Computed values

At the PET-MAD-S 1.6+D3(BJ) (machine-learned potential) level, GaAl2P3 (P3m1) (-2.4% biaxial strain in the (0001) plane) shows an E(ε) − E(0) of 14.25 meV/atom and a mean in-plane stress σ∥ (positive = tensile) of -4.908 GPa.

According to r²SCAN, Sc2SSe2 (Immm) (+1.5% biaxial strain in the (001) plane) has an E(ε) − E(0) of 4.824 meV/atom and a mean in-plane stress σ∥ (positive = tensile) of 2.264 GPa.

According to SevenNet-l3i5 (machine-learned potential), Sr2SiF8 (No. 12) (+1% [001] uniaxial strain) has an E(ε) − E(0) of 0.459 meV/atom and a σ_uniaxial (tensile > 0) of 0.984 GPa.

According to GGA-PBEsol, Al2InP2Sb (No. 8) (+1.2% [100] uniaxial strain) has an E(ε) − E(0) of 1.197 meV/atom and a σ_uniaxial (tensile > 0) of 1.311 GPa.

At the SCAN level, strontium carbonate (No. 160) (+0.75% [0001] uniaxial strain) shows an E(ε) − E(0) of -0.043 meV/atom and a σ_uniaxial (tensile > 0) of 0.309 GPa.

According to WC, Ca4PCl5 (No. 12) (+1% [100] uniaxial strain) has an E(ε) − E(0) of 0.504 meV/atom and a σ_uniaxial (tensile > 0) of 0.588 GPa.

According to MACE-MPA-0 (machine-learned potential), TiNi5 (Cmmm) (-1% uniaxial strain along [001]) has an E(ε) − E(0) of 0.506 meV/atom and a σ_uniaxial (tensile > 0) of -1.388 GPa.

At the GGA-PBEsol level, GaAlB2P4 (Pm) (-0.8% biaxial strain in the (100) plane) shows an E(ε) − E(0) of 1.703 meV/atom and a mean in-plane stress σ∥ (positive = tensile) of -2.196 GPa.